When Co2AgAl in P3m1, #156 is calculated with r²SCAN, the net spin moment is 0.9 Bohr magnetons per atom.

When the (010) face of SnSeTe in Pnma, #62 (4.0 Å thick film) is calculated with rev-vdW-DF2, the workfunction is 5.3 eV.

We ran optB88-vdW on a neutral P vacancy (4-fold site) in Na3Ca3InP4 in P6_3mc, #186 (cell size N_atoms = 44) (remark: doubtful: the moment doesn't fit the electron count, so bands are partly filled on this k-mesh) and found that its net spin magnetisation per cell is 0.666 μB and its maximum local spin moment is 0.069 μB.

We ran HISS+SOC on Li2SeI6 in R-3, #148 and found that its calculated minimum direct energy gap is 2.465 eV.

When a Te-on-P substitution in Ag3PSe4 in Pmn2_1, #31 (1 of 4 replaced) is calculated with GGA-PBEsol, the substitution energy E_sub is 1.0 eV.

We ran DFT-LDA on a neutral As vacancy (site 3 of 5) in GaAl6P2As5 in R3m (42-atom cell) (remark: doubtful) and found that its net spin magnetisation per cell is 0.360 μB and its maximum local spin moment is 0.022 μB.

When YNb2B6 in P6/mmm, #191 is calculated with PET-OMat-S (machine-learned potential), the lowest ω_opt(Γ) (< 0 if imaginary) is 206.0 cm-1.

We ran r²SCAN on Ga substituting for Ge in L12 Ni3Ge in Pm-3m (25% Ga) and found that its N(E) within ~0.4 eV of E_F is 0.786 states/eV per atom.